Calculated properties

Crystal  Symmetry  System  Functional  Remark  Orientationally averaged effective hole mass (harmonic average) [m₀]
ordered Sn0.375Si0.625  C2/c, monoclinic  -3.6% [100] uniaxial strain  PBE  doubtful: the gap is so narrow that the bands may be inverted  0.134
ordered SrHf0.5Ti0.5O3  I4/m, tetragonal  -  PBEsol  doubtful  1.885
Zn3Be3S4Se2  Cm, monoclinic  -0.5% [001] uniaxial strain  GLLB-SC  -  0.473
Cd3Pb2S4Se  Imm2, orthorhombic  at the lattice parameters of Pb2Zn3S4Se  PBEsol  -  0.684